Computed values

formula  case  functional  harmonic frequency ω [1/cm]
GaN  defect pair of O on the N site and B on the Ga site (O_N–B_Ga), charge +1, Cs symmetry, local vibrational mode: the highest of 10  PBEsol at r2SCAN's lattice  933